DFT results

At the DFT (PBEsol) level, Ni5Co12Y2 (Cm) shows a net spin moment of 1.06 Bohr magnetons per atom.

At the r2SCAN meta-GGA level, MgLi7N3 (Amm2) shows a net spin moment of 0.00 Bohr magnetons per atom.

According to HSEsol, CdKP (Pnma) has a net spin moment of 0.00 Bohr magnetons per atom.

At the PBE+U level, Mn3BaO4 (Pmn21) shows a net spin moment of 0.62 Bohr magnetons per atom.